DFT results

When a vacuum-separated HfO2 (110) slab containing 6 cation planes and constructed from the tetragonal structure (space group P42/nmc) (indexed on a 3.6 × 3.6 × 5.2 Å cell, with 2 HCl taken up on each face per 26 Å² cell) is calculated with LDA on r2SCAN+rVV10 geometries (remark: not checked against measurements), the energy of the uncleaved crystal above the bulk monoclinic phase (space group P21/c) is 114.6 meV per cation.